formula	system	theory	remark	average length of the bonds to niobium [angstrom]	shortest Nb–ligand distance [angstrom]	effective coordination number of Nb	max. Nb displacement from ideal site [angstrom]	max. O displacement from ideal site [angstrom]
(Na, Nb) co-substituted perovskite SrTiO3 (1 Na on Sr sites and 1 Nb on Ti sites per 8 formula units)	one quasi-random cell, stress-free, space group Cm	r2SCAN+rVV10	not checked against measurements	1.969	1.913	5.9	0.07	0.31
(Na, Nb) co-substituted perovskite SrTiO3 (4 Na on Sr sites and 4 Nb on Ti sites per 8 formula units)	one quasi-random cell, stress-free, space group P1	r2SCAN+rVV10	not checked against measurements	1.971	1.873	5.8	0.17	0.48